Calculated properties

When SiMe4 adsorbed on bare InP(110) (coverage 0.68 per nm², intact) is calculated with r2SCAN+rVV10, the shortest non-bonded adsorbate H to surface In distance is 2.67 Å and the largest change in Si–C bond distance upon adsorption is 0.014 Å.